Computed values

formula, symmetry, method, remark, highest Γ-point phonon frequency [cm⁻¹]
Ti4Ga3Hg, I4/mmm, r²SCAN, without LO-TO splitting, 307